DFT results

ordered TiGa0.5Al0.5 (P4/mmm), (1 1 0) surface plane, 6.0 Å film by PBEsol -> density of states within about 0.2 eV of the Fermi level 1.226 states/eV per atom
YIn3O6 (Pm) by r2SCAN -> volume 12.6 Å³ per atom
MgHfN2 (I-42d), In substituting for Hf, 1 in 8 by PW91 -> net spin moment of the cell 0.990 μB, largest spin moment on one atom 0.159 μB
S1 Se1 Ta1 (R3m), freestanding sheet, 3 layers by PBE+D3(BJ) -> theoretical band gap 0.00 eV [measured: bulk S1 Se1 Ta1 (1T, P-3m1): band gap 0 eV (a metal, no gap)]
ordered NbWS2.5Te1.5 (Pm) by r²SCAN+D3(BJ) -> mean distance from Te to its 3 nearest neighbours 2.783 Å
Ni3Sn (P63/mmc), Cd substituting for Sn, 1 in 6 by PBEsol -> lattice constant a 5.238 Å, lattice constant c 4.181 Å, mean distance from the doped site to its 12 nearest neighbours 2.633 Å, change in volume per atom -0.032 %
ordered InSe0.5S0.5 (R3m) by PBE+D3(BJ) -> volume 27.5 Å³ per atom
Pb1 Se1 Sn1 Te1 (R3m), point defect In_Sn, 1 in 7 by r2SCAN (remark: doubtful: it includes the strain energy of another functional's geometry) -> substitution energy -0.08 eV